## ZrB2/o-HfO2/ZrB2 stack in short circuit ((001)-oriented Pca2_1 film, B-terminated (0001) electrodes), single-domain film of 8 cation layers, sharp interfaces, ZrB2 (AlB2 structure) strained to the film lattice, P relative to cubic fluorite
LDA on r2SCAN+rVV10 geometries results
remark: not checked against measurements
out-of-plane electric field in the film (negative if it opposes the polarization): 6.1 MV/cm

## cubic ordered In0.25Al0.75P (space group No. 215), Nb substituting for In (Nb_In), alloy with ordered site occupancies
DD-RSH-CAM results
remark: less sure for a partly filled d or f shell; a charge may not be stable
transition level above valence band (0/-1): 2.48 eV
transition level below conduction band (0/-1): 0.07 eV

## monoclinic Ga2O3, Be-Si pair (Be_Ga–Si_Ga), charge +1, spin 1/2, on the Ga site with 4 O at a mean 1.84 Å and the Ga site with 4 O at a mean 1.84 Å, about Cs symmetry, nucleus: Ga with 4 O at 1.83 to 1.89 Å, 4.37 Å from the atom with the most spin
DD-PBE0 on HSE06 geometries results
quadrupole coupling eQVzz/h of ⁶⁹Ga: 20.2 MHz
net spin on the atom (in its Voronoi cell): 0.000 electrons

## elementary step MoO2(acac)2(ads) → MoO(acac)2(ads) + O(ads) on Zn-precovered Mo(110) (14.3 Zn per nm²), 1.75 nm² cell, acac: acetylacetonate
optB88-vdW//rev-vdW-DF2 results
remark: the same calculation in rev-vdW-DF2 missed its lab check on clean surfaces' barriers; it binds differently on the clean surface
energy of the transition state less that on the clean surface, both relative to the gas: 5.10 eV

## GaN, Ru at an interstitial site (Ru_i), net charge 0 e
r2SCAN results
remark: such values missed their lab check; the ground state's spin is unsure
initial-state N 1s binding-energy shift from the perfect crystal (one atom 4.1 Å from the defect's centre): -0.24 eV

## amorphous SiO2 with 4.1 × 10¹⁴ OH groups/cm², reaction (O)2Sn(NMe2)2* + H2O → (O)2Sn(NMe2)(OH)* + HNMe2 (co-reactant's ligand exchange; following O-H* + Sn(NMe2)4 → O-Sn(NMe2)3* + HNMe2 and then O-H* + O-Sn(NMe2)3* → (O)2Sn(NMe2)2* + HNMe2; the grafted Sn is bonded to two O of the surface), A_cell = 1.45 nm²
transition-state theory on HSE06-D3(BJ)//r2SCAN+rVV10 with a ωB97M-V cluster correction results
remark: r2SCAN+rVV10 missed its lab check on barriers; one patch of a glass that a learned potential made; the products lie above the transition state
log10 of the rate constant of crossing the barrier in s⁻¹ (from the adsorbed state, 300 °C): 8.1
log10 of the rate constant of crossing the barrier in s⁻¹ (from the adsorbed state, 400 °C): 8.8

## dissociation of adsorbed CH3OH into adsorbed CH3O and H on the Rh(111) surface precovered with 1.9 MeCp ligands per nm², slab cell with a surface area of 1.57 nm²
RPBE//rev-vdW-DF2 results
remark: it binds differently on the clean surface; the clean surface's cell may differ in width
energy of the transition state less that on the clean surface, both relative to the gas: 0.08 eV

## interstitial H near the interfaces of the Si(001)/SiO2/ZrO2 stack, 2.1 Å into amorphous SiO2 from interface 2, the first SiO2/ZrO2 interface, bonded to 1 O at charge +1 and to 1 Zr at charge -1
TASK results
remark: one site in one model; the same calculation in HSE06 missed its lab check
transition level above valence band of Si (+1/-1): 0.07 eV